GaSb (space group #216), Tl substituting for Ga at an intrinsic stacking fault (ISF) on (111), q = 0 by HSE06 on r2SCAN geometries (remark: not checked against measurements) => E_seg at the site nearest the fault plane, negative for binding -0.025 eV
ZnO (space group #186), Sc_Zn at the PSF on the (11-20) plane, 1/2[1-101] translation, in the +1 charge state by HSE06 on r2SCAN geometries (remark: not checked against measurements) => E_seg at the site nearest the fault plane, negative for binding 0.011 eV, minimum segregation energy among sites near the fault, negative if attractive -0.049 eV
O_Co defect 0.9 Å beneath the Co/Si-terminated (100) surface of CoSi, relaxed O position: off-site by r2SCAN+rVV10 on rescaled rev-vdW-DF2 geometries (remark: the same calculation in rev-vdW-DF2 missed its lab check on pure metals; the slab may have a lower magnetic state) => solute segregation energy (zero at the corresponding site 4.3 Å deep, negative where this site is more stable) -2.67 eV
RuAl (space group #221), Cu substituting for Al at the (110) antiphase boundary, shift vector 1/2[1-11], laterally offset from the ideal fault structure by r2SCAN (remark: not checked against measurements) => E_seg at the site nearest the fault plane, negative for binding -0.359 eV